Calculations on orthorhombic In2Ca2O5 [Pnma] (element: O, temperature: 1200, vacancies: 2) with PET-MAD corrected by r²SCAN, by classical dynamics yield a log10 of the O tracer diffusion coefficient (or its upper bound) at 1200 K with 2% O vacancies, from MD with a DFT-corrected potential of -7.09 cm²/s, a log₁₀ O-ion conductivity (or upper bound) at 1200 K with 2% O vacancies from MD with a DFT-corrected potential of -1.55 S/cm and an activation energy for O diffusion with 2% O vacancies from MD with a DFT-corrected potential of 0.75 eV. With PET-OMat corrected by r²SCAN+U, by classical dynamics, we obtain for hexagonal MnKP3O9 [P-6c2] (remark: an upper limit) a log10 of the O tracer diffusion coefficient (or its upper bound) at 1200 K with 2% O vacancies, from MD with a DFT-corrected potential of -8.20 cm²/s and a log O-ion conductivity (or upper bound) at 1200 K with 2% O vacancies of -2.77 log₁₀ of S/cm. Calculations on monoclinic CaCrP2O8 [C2/m] with PET-OMat corrected by r²SCAN+U, by classical dynamics (remark: an upper limit) yield a log10 of the O tracer diffusion coefficient (or its upper bound) at 1200 K with 2% O vacancies, from MD with a DFT-corrected potential of -7.56 cm²/s and a log O-ion conductivity (or upper bound) at 1200 K with 2% O vacancies of -2.30 log₁₀ of S/cm.